DFT results

## melt-quenched amorphous InGaZnO₄ (quench rate 270 K/ps), Ga atom (bonded to 4 O; 3.95 Å from the defect) at interstitial H (charge -1; as a hydroxyl; nearest metals Zn at 2.5 Å, In at 2.7 Å, Ga at 2.9 Å, In at 3.0 Å and In at 3.0 Å)
DFT (r2SCAN) results
remark: not checked against measurements; a learned potential made the glass; it may ionize in a larger cell; metals trap two of the electrons, and in HSE06 such forms are almost never as stable as charge +1; without the cell's charged background, about 0.2 eV higher per unit of positive charge; with the core hole its sign may differ
initial-state Ga 1s core-level shift (CLS) from the mean Ga binding energy in the defect-free film: -0.11 eV
initial-state Ga 1s core-level binding energy shift relative to the same atom in the defect-free structure: 0.11 eV

## amorphous Ga₂O₃ (a-Ga₂O₃), Ga atom (with a share of the trapped electrons; neighbours O at 1.85, 1.90 and 1.90 Å; nearest metal Ga at 2.58 Å; 1.67 Å from the defect) at an O vacancy (charge 0; the missing O was bonded to 3 Ga; nearest metals Ga at 1.5 Å, Ga at 1.7 Å, Ga at 2.2 Å, Ga at 3.3 Å and Ga at 3.5 Å)
DFT (r2SCAN) results
remark: not checked against measurements; a learned potential made the glass; with the core hole its sign may differ
initial-state Ga 1s core-level shift (CLS) from the mean Ga binding energy in the defect-free film: 0.27 eV
initial-state Ga 1s core-level binding energy shift relative to the same atom in the defect-free structure: 0.16 eV

## amorphous indium gallium zinc oxide with an atomic ratio of In:Ga:Zn = 1:3:2, Ga atom (bonded to 5 O; 3.84 Å from the defect) at an O vacancy (charge 0; the missing O was bonded to 1 Ga and 3 Zn; nearest metals Zn at 1.4 Å, Ga at 1.6 Å, Zn at 2.0 Å, Zn at 2.0 Å and Ga at 3.1 Å)
DFT (r2SCAN) results
remark: not checked against measurements; a learned potential made the glass; with the core hole its sign may differ
initial-state Ga 1s core-level shift (CLS) from the mean Ga binding energy in the defect-free film: -0.09 eV
initial-state Ga 1s core-level binding energy shift relative to the same atom in the defect-free structure: -0.06 eV